Calculated properties

LiCeIrH6 (space group F-43m) | r2SCAN meta-GGA | states at Fermi level with spin-orbit coupling: 0.34 per eV per atom
CaCd4 (space group Immm) | r2SCAN meta-GGA | interband ε2 (3 eV): 11 | interband ε2 (5 eV): 2.4